Calculated properties

1. free pair of neutral lithium and palladium atoms, collision: head-on, energy: CM frame, electronic state: lowest found: scalar-relativistic ωB97M-V (remark: not checked against measurements) minimum approach distance at an energy of 1000 eV 0.3232 Å, minimum approach distance at an energy of 3000 eV 0.1904 Å
2. free pair of neutral beryllium and rubidium atoms, lowest-energy state found, separate α and β spatial orbitals: scalar-relativistic r²SCAN Nα − Nβ at R = 0.8 Å 3, Nα − Nβ at R = 0.9 Å 1, Nα − Nβ at R = 1 Å 1, Nα − Nβ at R = 1.1 Å 3, Nα − Nβ at R = 1.2 Å 3, Nα − Nβ at R = 1.3 Å 3
3. alpha-alumina (No. 167), Hf-on-Al substitution (Hf_Al), growth conditions chosen to minimise the dopant's formation energy, chemical potentials of -0.85 eV (Hf) and -0.35 eV (Al) referenced to the elements: r²SCAN with HSE06 band edges (remark: the defect may not keep this charge in a larger cell; an unsure finite-size correction; not checked against measurements) defect formation energy at the valence band maximum (q = -4) 36.73 eV
4. the gas-phase dissociation RuCl3(NH2) → RuCl2(NH2) + Cl: CCSD(T)//ωB97X-D3(BJ) (remark: not checked against measurements; some of this molecule's thresholds have a large triples correction) bond dissociation energy at 0 K 2.68 eV
5. P-doped amorphous SiO2 (PSG) with eight Si atoms for every P atom (simulation cell Si32P4O74), one Cl2 molecule: transition-state theory on rev-vdW-DF2 on r²SCAN+rVV10 geometries (remark: not checked against measurements; the glass is a bond-switching model; uncertain by an order of magnitude or more; a real film may be far more permeable; in some cells what the saddle joins is unconfirmed, or the top is approximate, as no saddle converged, or the gas only turns or shifts at the saddle) log10 permeability in mol/(m s Pa) at 25 °C (dilute-gas limit, median of 5 cells) -40.6, log10 permeability in mol/(m s Pa) at 200 °C (dilute-gas limit, median of 5 cells) -31.5, log10 permeability in mol/(m s Pa) at 400 °C (dilute-gas limit, median of 5 cells) -26.8, log10 permeability in mol/(m s Pa) at 900 °C (dilute-gas limit, median of 5 cells) -22.0
6. Hf substituting for one Ni atom at a depth of 4.0 Å in Ni/Si-terminated NiSi(111), unit cell with b < a < c: RPBE on rescaled rev-vdW-DF2 geometries (remark: the same calculation in rev-vdW-DF2 missed its lab check on pure metals; metastable, as a structure with a displaced host atom lies lower) formation energy of substitutional Hf on the Ni site, referenced to solid Hf and ferromagnetic solid Ni 1.83 eV
7. the reaction RhH(PF3)4(g) → 1/3 Rh2P(s) + 1/3 Rh(s) + 11/3 PF3(g) + HF(g): rev-vdW-DF2 (remark: this method missed its lab check, putting depositions too far uphill) ΔE_elec of reaction 1.56 eV, Gibbs free energy of reaction at 200 °C and 1 bar partial pressure of each gas -1.29 eV, Gibbs free energy of reaction at 300 °C and 1 bar partial pressure of each gas -1.85 eV, Gibbs free energy of reaction at 400 °C and 1 bar partial pressure of each gas -2.39 eV
8. half-Heusler MgNiBi (F-43m): RPBE a 6.3455 Å; vs expt.: a = 6.162 Å (MgAgAs type)
9. the gas-phase dissociation Sn(OH)(acac) → Sn(acac) + OH, acac: acetylacetonato: PBE0-D3(BJ)//ωB97X-D3(BJ) (remark: not checked against measurements) bond dissociation energy at 0 K 3.93 eV
10. gas-phase reaction Si2H6 + NH3 → SiH3(NH2) + SiH4: transition-state theory on ωB97M(2)//PBE0-D3(BJ) (remark: not checked against measurements; the barrier from the reactants' complex may be much higher) log10(k′/s⁻¹), with k′ the pseudo-first-order rate constant at 100 Pa co-reactant and 200 °C -14.7, log10(k′/s⁻¹), with k′ the pseudo-first-order rate constant at 100 Pa co-reactant and 300 °C -11.6, log10(k′/s⁻¹), with k′ the pseudo-first-order rate constant at 100 Pa co-reactant and 400 °C -9.3
11. Ir(111) with adsorbed CF3: r²SCAN+rVV10//rev-vdW-DF2 (remark: the same calculation in rev-vdW-DF2 missed its lab check) reaction energy to form it from the gases HF, CH4 and H2 1.86 eV
12. gas-phase reaction Rh(thd)(cod) → Rh(cod) + thd, cod: 1,5-cyclooctadiene, thd: 2,2,6,6-tetramethyl-3,5-heptanedionato: a collision-limit estimate on r²SCAN-D4//PBE0-D3(BJ) (remark: not checked against measurements) upper-limit estimate of log10(k∞ / s⁻¹) at T = 200 °C -25.9, upper-limit estimate of log10(k∞ / s⁻¹) at T = 300 °C -17.4, upper-limit estimate of log10(k∞ / s⁻¹) at T = 400 °C -11.4
13. H-terminated Si(110) except at the reaction site, reaction H2S(g) → SH* + H* (dissociative adsorption) at two bonded surface atoms (bare Si and bare Si), surface cell area 1.25 nm²: transition-state theory on HSE06-D3(BJ)//r²SCAN+rVV10 with a ωB97M-V cluster correction (remark: r2SCAN+rVV10 missed its lab check on barriers) decadic logarithm of the rate per available site in 1/s, from the gas phase over the barrier, at 1 Torr and 800 °C 4.3, decadic logarithm of the rate per available site in 1/s, from the gas phase over the barrier, at 1 Torr and 1000 °C 4.0, log10[k(400 °C)/s⁻¹], starting from the adsorbed state 10.6, log10[k(600 °C)/s⁻¹], starting from the adsorbed state 11.1, log10[k(800 °C)/s⁻¹], starting from the adsorbed state 11.4, log10[k(1000 °C)/s⁻¹], starting from the adsorbed state 11.6
14. polar Pca2_1 Hf0.5Zr0.5O2(001) slab between the Hf faces of two HfN(111) electrodes shorted together, 8 cation planes thick, ordered alloy, rock-salt HfN strained to fit the film, abrupt single-domain model, polarization counted from cubic fluorite, at the interface that the polarization points toward: r²SCAN+rVV10 (remark: not checked against measurements; the electrode is strained by up to 5.3%; the film became distorted at an interface; the film reconstructed here) Zr(film)–Hf(electrode) contacts per unit interface area 15.1 per nm², shortest distance from a film zirconium atom to an electrode hafnium atom 3.03 Å, avg. contact length, film Zr to electrode Hf 3.55 Å
15. aminated monoclinic HfO2(001), with 3.8 bridging NH2 and 3.8 bridging OH per nm², etch step *Hf + *NH2 + HI(g) → *Hf-I + NH3(g) (HI turning NH2 into NH3), 1.06 nm² cell: r²SCAN+rVV10 (remark: not checked against measurements; the surface is metastable, as it has a lower form) reaction energy from the separated reactants to the separated products -0.21 eV, reaction energy ΔE = E(separated products) − E(separated reactants), best site found -0.38 eV, energy of the adsorbed product state with respect to the separated reactants -1.44 eV
16. D022 VNi3, (100)-oriented single crystal, current direction [010], completely diffuse boundary scattering at the surfaces: r²SCAN + a Boltzmann size-effect model (remark: not checked against measurements; its bulk resistivity comes from a calculation that missed its lab check) electrical resistivity as a 5 nm thin film at 295 K 22.3 μΩ-cm, electrical resistivity as a 10 nm thin film at 295 K 18.4 μΩ-cm, electrical resistivity as a 20 nm thin film at 295 K 16.1 μΩ-cm
17. rutile SnO2 (P42/mnm), interstitial Au: r²SCAN with HSE06 band edges (remark: a lower state may be missing; spin-orbit coupling matters here, and is left out; less sure for a partly filled d or f shell; a charge may not be stable; an unsure finite-size correction; the carriers may be the host's own; the host's gap may be too narrow) (+4/+3) defect level above the top of the valence band 0.22 eV, (+4/+3) defect level below the bottom of the conduction band 2.63 eV
18. δ-TaN (Fm-3m), r2SCAN structure: HSE06 + Boltzmann transport with a constant relaxation time (remark: the same calculation in r2SCAN missed its lab check on Hall coefficients for a constant mean free path; the lattice has imaginary phonons at 295 K in one or more functionals) ordinary low-field Hall coefficient RH at 295 K (negative for electrons) -0.558 ×10⁻¹⁰ m³/C
19. AlN (wurtzite), B content 16.7% of cation sites, (0001) film, εxx = εyy = -1%, single SQS cell (Al40B8N48), single ferroelectric domain: LDA (remark: not checked against measurements) stress-form piezoelectric constant (e31) -0.64 C/m2, stress-form piezoelectric constant (e15) -0.34 C/m2, thin-film piezoelectric stress constant e31,f (clamped) -0.98 C/m2
20. TS for the homogeneous vapor-phase exchange of ligands that converts Co(CH2CHCH2)(CO)3 and BH3 into CoH(CO)3 and BH2CH2CHCH2, reaction step 1 of 2 on the singlet potential energy surface: ωB97X-D3(BJ) distance between the Co and C atoms whose bond is broken in the reaction 1.96 Å, MBO of the Co–C bond that breaks in the reaction 1.68, distance between the B and H atoms whose bond is broken in the reaction 1.22 Å, MBO of the B–H bond that breaks in the reaction 0.81, Co–H distance (bond formed in the reaction) 2.46 Å, Mayer bond order (MBO) of the Co–H bond created during the reaction 0.10
21. SnF4(001), reaction Sn* + 4 F* + 2 Sn(acac)2(g) → Sn vacancy + SnF2(acac)2(g) + 2 SnF(acac)(g) at a top Sn atom (originally bonded to 6 F), surface unit cell of 1.65 nm²: rev-vdW-DF2//r²SCAN+rVV10 (remark: r2SCAN+rVV10 missed its lab check on which materials etch) total reaction energy per atom removed 1.99 eV
22. bare Rh(111), Cl atom (bonded to Al, and to Rh of the surface; one of 2 alike) of intact adsorbed AlCl3, coverage 1.01 per nm²: r²SCAN ΔSCF on r²SCAN+rVV10 geometries (remark: its lab check passed, but had no case like this; at best metastable, as a reacted form is lower) EB(Cl 2p3/2) (EF = 0, calibrated to one experimental line) 198.52 eV
23. cleavage of the Si(OH)–Cl bond in gas-phase SiCl(OH): CCSD(T)//ωB97X-D3(BJ) (remark: not checked against measurements) bond dissociation energy at 0 K 4.60 eV
24. H-terminated Si(001)-(2×1) with one subsurface C atom directly below the reaction site, reaction Ge2H6(g) + H* → GeH3* + GeH4(g) (exchange with a surface group; the molecule's Ge atom gives one of its own H atoms to the leaving group, and takes the surface's) at a surface Si atom, surface cell area 2.36 nm²: HSE06-D3(BJ)//r²SCAN+rVV10 (remark: not checked against measurements) energy of adsorption before reaction, with negative values for bound states -0.52 eV, reaction energy from separated reactants to separated products -0.22 eV, pre-desorption reaction energy, from separated reactants to adsorbed products -0.46 eV, energy required to desorb the gaseous product 0.24 eV